First-principles data

Sc2ZrIn (#123), biaxially strained by +2% in the (001) plane; PET-OMAD-S (machine-learned potential) (remark: doubtful: it relaxed to a cell whose proportions differ from the given one's by over 8%); volume: 22.5 Å³/atom
LiScSn2O6 (#146), -2.4% axial strain in the [0001] direction; PET-OMat-S (machine-learned potential); volume: 11.8 Å³/atom
Fr2RbBiH5F (#107); HSE06; volume: 24.9 Å³/atom
InAu2Sb (#166); PET-OMat-S (machine-learned potential) (remark: doubtful: it relaxed to a cell whose proportions differ from the given one's by over 8%); volume: 23.8 Å³/atom